DFT results

Within PBEsol ΔSCF on r2SCAN+rVV10 geometries, a surface Si atom (bonded to 4 O, and to O of the adsorbate; 1.5 Å below the adsorbate-free surface's top heavy atom) beside intact adsorbed MeSO3H on dehydrated amorphous SiO2 with strained, exposed Si sites and 1.4 free OH/nm² (adsorption density 0.69 nm⁻²) (remark: its lab check passed, but had no case like this; one small patch, and a learned potential made the glass; the surface is metastable, as it has a lower form; at best metastable, as a reacted form is lower) is found to have a Si 2p3/2 core-electron binding energy (CEBE) from the adsorbate-free substrate's vacuum level on a scale anchored to one measured line of 109.23 eV and a Si 2p3/2 CLS relative to the substrate component of 0.66 eV.
Within PBEsol ΔSCF on r2SCAN+rVV10 geometries, a surface Si atom (bonded to H and 2 Si, and to Sn of the adsorbate; 0.1 Å above the adsorbate-free surface's top heavy atom) beside reacted Sn(NMe2)4 (split into C6H18N3Sn (on Si) and C2H6N (on Si)) on hydrogen-passivated Si(100)-2×1 surface with a single H on every dimer atom (adsorption density 0.85 nm⁻²) (remark: its lab check passed, but had no case like this; other products may be lower) is found to have a Si 2p3/2 core-electron binding energy (CEBE) from the adsorbate-free substrate's vacuum level on a scale anchored to one measured line of 104.23 eV and a Si 2p3/2 CLS relative to the substrate component of 0.24 eV.
A surface Si atom (bonded to H, 4 Ni and Si; 0.1 Å above the adsorbate-free surface's top heavy atom; one of 2 alike) beside reacted AsH3 (split into AsH (on Ni and Si) and 2 × H (on Si)) on clean (010)-oriented NiSi surface (Pnma convention, b shorter than a and c) (adsorption density 0.89 nm⁻²) was studied in RPBE ΔSCF on r2SCAN+rVV10 geometries (remark: its lab check passed, but had no case like this; the thin slab distorts; the surface is metastable, as it has a lower form; other products may be lower), where its Si 2p3/2 binding energy (referenced to the Fermi level, calibrated to one measured line) equals 99.23 eV and its Si 2p3/2 CLS relative to the substrate component equals -0.44 eV.
A surface Si atom (bonded to 3 Co and 3 Si, and to Cl of the adsorbate; 0.1 Å below the adsorbate-free surface's top heavy atom) beside reacted AlMe2Cl (split into CH3AlCl (on Co and Si) and CH3 (on Si)) on clean CoSi2(111) with the surface stacking sequence Si/Co/Si (adsorption density 0.91 nm⁻²) was studied in RPBE ΔSCF on r2SCAN+rVV10 geometries (remark: its lab check passed, but had no case like this; other products may be lower), where its Si 2p3/2 binding energy (referenced to the Fermi level, calibrated to one measured line) equals 99.56 eV and its Si 2p3/2 CLS relative to the substrate component equals 0.07 eV.
Within r2SCAN ΔSCF on r2SCAN+rVV10 geometries, a surface Si atom (bonded to 2 Si and 4 Ti, and to Si of the adsorbate; 0.1 Å above the adsorbate-free surface's top heavy atom) beside intact adsorbed Si2Cl6 on TiSi2(001) (Strukturbericht C54, clean surface) (adsorption density 0.64 nm⁻²) (remark: its lab check passed, but had no case like this; the thin slab distorts; the surface is metastable, as it has a lower form; partly dissociated, with a bond stretched by over 18%; at best metastable, as a reacted form is lower; a bond of the surface opens) is found to have a Si 2p3/2 binding energy (referenced to the Fermi level, calibrated to one measured line) of 99.43 eV, a Si 2p3/2 CLS relative to the substrate component of 0.45 eV, a Si 2p3/2 initial-state shift vs. the substrate line of 0.54 eV and a core-hole screening contribution to the Si 2p3/2 BE shift relative to the substrate signal of -0.09 eV.
Within r2SCAN ΔSCF on r2SCAN+rVV10 geometries, a surface Si atom (bonded to 3 N, and to Si of the adsorbate; 1.4 Å below the adsorbate-free surface's top heavy atom) beside reacted SiCl2 (turned into Cl2H2NSi (with NH2 from the slab, on Si)) on β-Si3N4(0001) surface with 6.0 NH2 and 6.0 NH groups per nm² (adsorption density 0.67 nm⁻²) (remark: its lab check passed, but had no case like this; other products may be lower) is found to have a Si 2p3/2 core-electron binding energy (CEBE) from the adsorbate-free substrate's vacuum level on a scale anchored to one measured line of 104.54 eV, a Si 2p3/2 CLS relative to the substrate component of -0.13 eV, a Si 2p3/2 initial-state shift vs. the substrate line of 0.03 eV and a core-hole screening contribution to the Si 2p3/2 BE shift relative to the substrate signal of -0.16 eV.
Within PBEsol ΔSCF on r2SCAN+rVV10 geometries, a Si atom (in Cl2Si; bonded to 2 Cl, and to 2 Co of the surface) of reacted SiCl4 (split into Cl2Si (on Co) and 2 × Cl (on Co)) on bare Co(0001) (coverage 1.19 per nm²) (remark: its lab check passed, but had no case like this; other products may be lower) is found to have a Si 2p3/2 binding energy (referenced to the Fermi level, calibrated to one measured line) of 100.54 eV.